Calculated properties

titanium orthosilicate (Cmmm), (010)-oriented surface, 12.5 Å film
functional: DFT-PBE
remark: doubtful: it includes the strain energy of another functional's geometry
surface energy γ: 0.8 J/m2

MnFe2Ni3 (P2/m), (001)-oriented surface, 12.2 Å film
functional: DFT-PBEsol
surface energy γ: 2.5 J/m2

ZrTiSi2 (Pmn21), (010) surface, 6.8 Å film
functional: DFT (r2SCAN)
surface energy γ: 2.5 J/m2

Ta2AsP (Imm2), (100)-oriented surface, 10.1 Å film
functional: PET-OMat-S (machine-learned potential)
surface energy γ: 2.3 J/m2

Ga2AlN3 (Immm), (010)-oriented surface, 4.2 Å film
functional: PET-OMat-S (machine-learned potential)
surface energy γ: 0.9 J/m2

AlCu (Pmmn), (001)-oriented surface, 15.5 Å film
functional: DFT (r2SCAN)
remark: doubtful: it includes the strain energy of another functional's geometry
surface energy γ: 1.5 J/m2

NaInO2 (R-3m), (10-10) surface, 5.7 Å film
functional: WC
remark: doubtful: it includes the strain energy of another functional's geometry
surface energy γ: 1.5 J/m2

Cu3Pt (Pm-3m), (111) surface, 10.6 Å film
functional: WC
remark: doubtful: it includes the strain energy of another functional's geometry
surface energy γ: 1.7 J/m2

hexagonal yttrium(III) oxide (P-3m1), (0001)-oriented surface, 11.8 Å film
functional: WC
surface energy γ: 0.9 J/m2
expt.: Y2O3 (cubic, Ia-3): mean surface energy 1.66 J/m² (surface enthalpy)

Sr2ZrTiO6 (I4/m), (100) surface, 5.6 Å film
functional: DFT-PBE
remark: doubtful: it includes the strain energy of another functional's geometry
surface energy γ: 0.9 J/m2

Ir2GaPb (P-6m2), (11-20) surface, 5.9 Å film
functional: optB88-vdW
remark: doubtful: it includes the strain energy of another functional's geometry
surface energy γ: 1.5 J/m2

LaScSb (I4/mmm), (100) surface, 9.0 Å film
functional: DFT-PBE
remark: doubtful: it includes the strain energy of another functional's geometry
surface energy γ: 1.0 J/m2

La2Co2O3Se2 (I4/mmm), (100)-oriented surface, 4.0 Å film
functional: DFT-PBEsol
remark: not the ground state
surface energy γ: 0.7 J/m2

alpha′-CoFe, (110)-oriented surface, 9.9 Å film
functional: DFT-PBEsol
surface energy γ: 2.6 J/m2

gupeiite (triiron silicide), (110)-oriented surface, 7.9 Å film
functional: SevenNet-l3i5 (machine-learned potential)
surface energy γ: 1.4 J/m2

Au (Im-3m), (111) surface, 5.6 Å film
functional: PET-MAD-S 1.6 (machine-learned potential)
surface energy γ: 0.7 J/m2
expt.: Au (Fm-3m): mean surface energy 1.39 J/m² (polycrystal)

Pt2Ga3 (P-3m1), (0001)-oriented surface, 21.0 Å film
functional: DFT-PBE
remark: doubtful: it includes the strain energy of another functional's geometry
surface energy γ: 1.0 J/m2

CdZn2Te3 (I-4m2), (100)-oriented surface, 4.4 Å film
functional: DFT (r2SCAN)
surface energy γ: 0.2 J/m2

titania (P6_222), (11-20)-oriented surface, 12.4 Å film
functional: MACE-MPA-0+D3(BJ) (machine-learned potential)
surface energy γ: 0.8 J/m2
expt.: TiO2 (rutile, P42/mnm): mean surface energy 2.2 J/m² (anhydrous surface)

EuSrO2 (P4/mmm), (110)-oriented surface, 7.7 Å film
functional: PET-OMat-S (machine-learned potential)
surface energy γ: 0.4 J/m2

Nb4CN2 (I4/mmm), (100)-oriented surface, 6.6 Å film
functional: DFT (r2SCAN)
remark: doubtful: it includes the strain energy of another functional's geometry
surface energy γ: 1.8 J/m2

marcasite-type ruthenium diarsenide, (100)-oriented surface, 13.6 Å film
functional: DFT (LDA)
remark: doubtful: it includes the strain energy of another functional's geometry
surface energy γ: 2.5 J/m2

Sc3Al2N5 (Immm), (010)-oriented surface, 4.4 Å film
functional: DFT (LDA)
remark: doubtful: it includes the strain energy of another functional's geometry
surface energy γ: 1.3 J/m2

PtAu (R-3m), (10-10)-oriented surface, 5.7 Å film
functional: PET-OMat-S (machine-learned potential)
surface energy γ: 1.3 J/m2

Co (Fm-3m), (111) surface, 4.0 Å film
functional: DFT-PBE
remark: doubtful: it includes the strain energy of another functional's geometry
surface energy γ: 2.0 J/m2
expt.: Co (Fm-3m): mean surface energy 2.282 J/m² (high temperature, near melting point)

Ta2NbC3 (P-62m), (10-11)-oriented surface, 5.0 Å film
functional: optB88-vdW
remark: doubtful: it includes the strain energy of another functional's geometry
surface energy γ: 2.4 J/m2

TaSiC2 (P6_3mc), (10-10)-oriented surface, 13.9 Å film
functional: PET-OMat-S (machine-learned potential)
surface energy γ: 1.5 J/m2

RhRu2 (P-3m1), (10-11) surface, 11.0 Å film
functional: DFT-PBEsol
remark: doubtful: it includes the strain energy of another functional's geometry
surface energy γ: 3.2 J/m2

TiVGe2Si2 (F222), (110)-oriented surface, 6.3 Å film
functional: DFT (r2SCAN)
remark: doubtful: it includes the strain energy of another functional's geometry
surface energy γ: 1.6 J/m2

β-AlGaO3 (C2/m), (100) surface, 5.9 Å film
functional: DFT-PBE
surface energy γ: 0.6 J/m2

ferroelectric sodium nitrite, (100)-oriented surface, 8.9 Å film
functional: DFT-PBEsol
surface energy γ: 0.2 J/m2

δ′-dititanium nitride (I4_1/amd), (001)-oriented surface, 11.1 Å film
functional: DFT-PBE
surface energy γ: 1.9 J/m2